DFT results

compound  system  method  remark  result
Si(100)-2×1:H, with a single H on every dimer atom  reaction Si-H* + TiI4 → Si-TiI3* + HI, slab cell with a surface area of 1.18 nm²  HSE06-D3(BJ)//r²SCAN+rVV10  r2SCAN+rVV10 missed its lab check on barriers  activation energy from the adsorbed state 1.41 eV; apparent activation energy relative to the separated reactants 0.60 eV
otherwise hydrogen-covered 4H-SiC(000-1)  reaction C2H2(g) → C2H2* (addition to dangling bonds; one C atom bonds to the bare site) at a bare C atom, adjacent C-H group, surface supercell of 0.98 nm²  HSE06-D3(BJ)//r²SCAN+rVV10  r2SCAN+rVV10 missed its lab check on barriers  activation barrier relative to the adsorbed state 0.21 eV; TS energy vs. separated reactants -0.07 eV; reverse barrier 1.43 eV
a-SiO2 slab with a trimethylsilyloxy surface density of 2.1/nm² and a surface OH density of 2.1/nm²  etch step (*O)3Si(OH) + HCl(g) → (*O)2SiCl(OH) + *OH (HCl breaking the Si-O back bond), initial d(Si-O) = 1.61, 1.61, 1.62, 1.65 Å at the reacting Si, 1.65 Å bond broken, cell area 1.45 nm²  r²SCAN+rVV10  this method missed its lab check on barriers; one patch of a glass that a learned potential made; one site of one small amorphous model; the reference surface relaxed to a lower form  activation barrier relative to the adsorbed reactants 1.98 eV; ETS (relative to separated reactants) 1.67 eV; reverse barrier 0.23 eV; overall activation energy (maximum energy increase from any state to any subsequent state) 1.98 eV
amorphous Si3N4 film surface with NH2 and NH site densities of 4.3 and 4.3 nm⁻², respectively  reaction C2H2N3* + H* → triazole at a full inhibitor layer of 1,2,4-triazole (bound by triazole + NH2* → C2H2N3* + NH3; 3.4 per nm²), slab cell with a surface area of 1.16 nm²  ωB97M-V//r²SCAN+rVV10  r2SCAN+rVV10 missed its lab check on layers' densities and losses; a higher saddle may lie on the way; its edge-sharing tetrahedra may be unusually reactive; one patch of a glass that a learned potential made; the slab has a lower form  kinetic barrier 1.80 eV
clean (100) surface of TiN  reaction SiH3(nBu) → C4H11Si* + H* (by C-H scission, with the H going to the surface's N; SiH3(nBu) = butylsilane), slab cell with a surface area of 1.16 nm²  r²SCAN+rVV10  this method missed its lab check on barriers  activation energy from the adsorbed state 1.53 eV; apparent activation energy relative to the separated reactants 0.27 eV
Si(001)-(2×1)-Cl surface  reaction P(SiH3)3(g) + Cl* → P(SiH3)2* + SiH3Cl(g) (exchange with a surface group; the two bonds swap partners) at a surface Ge atom next to Si, lateral cell area of 2.36 nm²  HSE06-D3(BJ)//r²SCAN+rVV10  not checked against measurements  activation barrier relative to the adsorbed state 0.80 eV; TS energy vs. separated reactants 0.36 eV; activation energy of the reverse reaction starting from the adsorbed products 0.59 eV
a-Al2O3 slab with 7.2 surface OH per nm²  reaction C4H11O3Si* + H* → C4H10 + H2O3Si* at a full inhibitor layer of butyltrihydroxysilane (bound by Si(nBu)(OH)3 + OH* → SiC4H11O3* + H2O; 3.6 per nm²), slab cell with a surface area of 1.11 nm²  optB88-vdW//r²SCAN+rVV10  r2SCAN+rVV10 missed its lab check on layers' densities and losses; a higher saddle may lie on the way; one patch of a glass that a learned potential made; the slab has a lower form  kinetic barrier 1.97 eV
H/Co(0001) (θ = 1 ML, fcc hollows)  reaction BuSH → SH* + C4H9* (BuSH = butanethiol), slab cell with a surface area of 0.84 nm²  r²SCAN+rVV10  this method missed its lab check on barriers  activation energy from the adsorbed state 1.91 eV; apparent activation energy relative to the separated reactants 1.32 eV
amorphous Si2N2O with 1.7 NH2, 3.4 OH and 3.4 NH per nm²  reaction Ru(tmm)(CO)3 → RuC7H6O3* (in which the surface's Si-N bond parts; Ru(tmm)(CO)3 = tricarbonyl(trimethylenemethane)ruthenium), 1.18 nm² cell  HSE06-D3(BJ)//r²SCAN+rVV10  r2SCAN+rVV10 missed its lab check on barriers; its edge-sharing tetrahedra may be unusually reactive; one patch of a glass that a learned potential made; the slab has a lower form  activation energy from the adsorbed state 2.24 eV; apparent activation energy relative to the separated reactants 1.45 eV
a-HfO2 slab with 6.7 surface OH per nm²  reaction C4H10O3P* + H* → BuPO3H2 at a full inhibitor layer of butylphosphonic acid (bound by BuPO3H2 + OH* → PC4H10O3* + H2O; 3.3 per nm²), slab cell with a surface area of 1.19 nm²  HSE06-D3(BJ)//r²SCAN+rVV10  r2SCAN+rVV10 missed its lab check on layers' densities and losses; an unconfirmed saddle; one patch of a glass that a learned potential made; other bonds change too  kinetic barrier 0.81 eV
monoclinic ZrO2(-111), hydroxylated (4.5 bridging OH per nm²)  reaction Ru(EtCp)2 → Ru(EtCp)* + EtCp* (Ru(EtCp)2 = bis(ethylcyclopentadienyl)ruthenium), slab cell with a surface area of 1.33 nm²  ωB97M-V//r²SCAN+rVV10  r2SCAN+rVV10 missed its lab check on barriers; the saddle may be that of another motion  activation energy from the adsorbed state 2.65 eV; apparent activation energy relative to the separated reactants 1.46 eV
α-AlF3(01-12) with a single AlF3 ad-unit  ligand transfer F* + GaCl3 → Cl* + GaFCl2, which hands Cl to the added Al atom (originally bonded to 5 F), A = 1.92 nm² per surface cell  HSE06-D3(BJ)//r²SCAN+rVV10  r2SCAN+rVV10 missed its lab check on barriers; a higher saddle may lie on the way; a lower path may exist; the barrier may be largely the molecule's release from another site  activation barrier relative to the adsorbed state 2.00 eV; ETS relative to the separated reactants 0.11 eV; Ea,rev (from the adsorbed products) 0.99 eV; highest overall barrier between any state and a later state, with the desorption step counted 2.53 eV